Task: estimate the rev-vdW-DF2 result for the reaction NbBr5* → NbBr4* + Br* on Si-terminated NbSi2(10-12) precovered with 9.8 H per nm² (1.53 nm² cell) (remark: the surface itself rearranges; the layer rearranges into a higher form than its reference, and a lower one may exist).
Answer: Nb-Br distance in the transition state (breaking bond) 3.06 Å, magnitude of the transition state's imaginary frequency (rigid slab) 109 cm-1, net Bader charge on the adsorbate in the transition state -1.22 e and zero-point correction to the forward barrier -0.01 eV